Calculated properties

compound & space group & system & theory & remark & result & expt. \\
\hline
InGaAl2Sb4 & Cm & - & PET-OMat-S (machine-learned potential) & - & Debye temperature from elastic wave velocities 238.2 K & - \\
hexagonal TaSi$_2$ & - & - & PET-OMAD-S (machine-learned potential) & - & formation energy -0.58 eV atom⁻¹ & formation enthalpy -116 kJ/mol (298.15 K) \\
ZnCdAl$_4$O$_8$ (zinc cadmium aluminum oxide) & Amm2 & - & DFT-PBEsol & - & ΔH$_{mix}$ relative to ZnAl$_2$O$_4$ (Cmcm) and CdAl$_2$O$_4$ (Cmcm) 5.330 meV/atom & - \\
sphalerite-type CdTe & - & Te-site P (P$_{Te}$), substitution level 1/16 & PET-OMAD-S (machine-learned potential) & - & energy of substitution 1.08 eV & - \\
LaB$_2$C$_2$ & P4/mbm & - & DFT-PBEsol & doubtful: it includes the strain energy of another functional's geometry & formation energy -0.43 eV atom⁻¹ & - \\
W$_3$MoO$_{12}$ (tungsten molybdenum oxide) & P4 & W-site vanadium (site 3 of 3), substitution level 1/6 & DFT-PBE & doubtful & energy of substitution 1.75 eV & - \\
zinc-blende BP & F-43m & (110) surface, 11.3 Å film & DFT-PBE & - & IP 5.56 eV & - \\
CuO (copper oxide) & P4$_2$/mmc & (101) facet, 5.0 Å thick film & PBE+D3(BJ) & - & electronic DOS in a window of about ±0.2 eV centered on the Fermi energy 0.651 states/eV per atom & - \\
RhPt & R-3m & neutral Pt vacancy, 32-atom cell & DFT-PBEsol & - & electronic DOS in a window of about ±0.4 eV centered on the Fermi energy 1.514 states/eV per atom & - \\
TaWN2 & P3m1 & - & DFT-PBE & - & mean atomic volume 12.6 A^3/atom & - \\
ScBiSb$_2$Te$_6$ & Pm & - & PET-OMAD-S+D3(BJ) (machine-learned potential) & - & incompressibility 44 GPa & - \\
Si2GeO6 & C2 & - & DFT (LDA) & - & m$_e$* 0.52 m₀ & - \\
beta-Si$_3$N$_4$ & P6$_3$/m & neutral vacancy on the N sublattice (V$_{N}$) (site 2 of 2), 28-atom supercell & DFT-PBE & - & average outward displacement of the defect's nearest neighbors -0.100 angstrom; max. displacement of host atoms 0.201 angstrom & - \\
half-Heusler LiZnAs & F-43m & - & DFT-PBE & - & isotropic shear modulus μ (Hill approximation) 40.31 GPa; Hill-averaged Young's modulus 96.87 GPa; elastic tensor component C$_{11}$ 101.0 GPa; elastic tensor component C$_{12}$ 30.63 GPa; elastic tensor component C$_{44}$ 44.14 GPa; Poisson's ratio (Hill) 0.202 & - \\
Li2Sr6SbAsO12 & R-3 & - & DFT-PBEsol & - & mean electronic dielectric constant ε$_∞$ 3.758; mean long-wavelength refractive index 1.939; birefringence n$_∥$ − n$_⊥$ relative to the optic axis -0.032 & - \\
GaB$_2$P$_3$ & P3m1 & P-site Se (Se$_{P}$) (next to 1 B), substitution level 1/12 & SCAN & - & computed E$_{gap}$ (HOMO-LUMO) 0.000 eV & - \\
InAlN$_2$ (indium aluminum nitride) & P3m1 & neutral vacancy on the In sublattice (V$_{In}$) (site 3 of 3), 36-atom supercell & PBE+D3(BJ) & doubtful: the moment doesn't fit the electron count, so bands are partly filled on this k-mesh & computed max. energy gap near E$_F$ 0.203 eV; computed E$_{gap}$ (HOMO-LUMO) 0.000 eV & Al0.5In0.5N (alloy, wurtzite, P63mc): optical gap 2.56 eV (film, sputtered on sapphire, degenerate n-type 10^20-10^21 cm-3, Burstein-Moss shifted) \\
intermetallic GdTh$_2$Fe$_9$ & R3m & - & PET-OMat-S (machine-learned potential) & - & isotropic shear modulus μ (Hill approximation) 31.57 GPa; Hill-averaged Young's modulus 84.98 GPa; frequency of the highest optical mode at Γ in the computed cell 248.3 1/cm; ΔH$_{mix}$ relative to ThFe$_3$ (R$\bar{3}$m) and GdFe$_3$ (R$\bar{3}$m) -15.32 meV/atom; Poisson's ratio (Hill) 0.346; longitudinal sound speed in the polycrystalline material 3.664 km/s & - \\
W2MoSi3Ge3 & C2 & - & DFT-PBEsol & - & average distance between Si and its 10 nearest neighbours 2.661 angstrom; average distance between Ge and its 10 nearest neighbours 2.664 angstrom & - \\
MgCd$_2$Zn$_3$O$_6$ (magnesium cadmium zinc oxide) & C222 & - & DFT-PBE & - & lattice parameter along the a axis 4.792 angstrom; b 14.32 angstrom; unit-cell parameter c 4.790 angstrom & - \\
KC (potassium carbide) & Immm & (100) facet, 11.7 Å thick film & PBE+D3(BJ) & - & IP 3.82 eV & - \\
IrPtSi$_2$ (iridium platinum silicide) & Pmn2$_1$ & - & PET-OMat-S (machine-learned potential) & - & formation energy -0.73 eV atom⁻¹ & - \\
MnBi$_2$Te$_4$ (manganese bismuth telluride) & R$\bar{3}$m & 2D form, 2 layers thick & DFT (LDA) & - & conduction band minimum below the vacuum level 4.24 eV & - \\
lautite (CuAsS) & Pnma & - & revPBE+D3(BJ) & - & computed energy gap 0.00 eV & - \\
SnGe3Se2Te2 & Cm & (010) surface, 8.2 Å film & DFT-PBEsol & - & conduction band minimum below the vacuum level 4.07 eV & - \\
aluminum chloride & C2/m & ultrathin sheet, 1 layer thick & PBE+D3(BJ) & - & ⟨d$_{NN}$⟩ 2.332 angstrom; thickness d from the bottommost to the topmost atom 2.671 angstrom; lattice parameter along the a axis 5.943 angstrom & - \\
PtPdS$_4$ (platinum palladium sulfide) & P2/m & 2D form, 2 layers thick & rev-vdW-DF2 & - & conduction band minimum below the vacuum level 5.51 eV & - \\
GaInAlN$_3$ (gallium indium aluminum nitride) & C2/m & (100) facet, 15.0 Å thick film & DFT (LDA) & - & IP 6.88 eV & - \\
TiWCN & P3m1 & (11-20) surface, 5.7 Å film & DFT-PBEsol & doubtful: it includes the strain energy of another functional's geometry & surface energy per unit area 3.49 J/m2 & - \\
intermetallic NiAl$_5$ & Cmmm & - & DFT-PBE & - & mean atomic volume 15.0 A^3/atom & - \\
TlBiSeTe(11$\bar{2}$0) surface & R3m & 6.6 Å thick film & DFT-PBEsol & - & IP 4.40 eV & - \\
intermetallic Nb$_3$Ni$_8$ & C2/m & - & DFT (LDA) & doubtful: it includes the strain energy of another functional's geometry & formation energy -0.28 eV atom⁻¹ & - \\